Computed values

According to HSE06 hybrid DFT, the (11-20) facet of aluminum nitride (d_slab = 7.8 Å) has a calculated smallest valence-to-conduction band gap at the same k-point of 3.892 eV. As measured, bulk AlN (P63mc) has a band gap of 5.9 eV.
According to HSE06 hybrid DFT, the (11-20) surface of Mg2STe (space group P3m1) (10.7 Å film) has a calculated smallest valence-to-conduction band gap at the same k-point of 3.256 eV.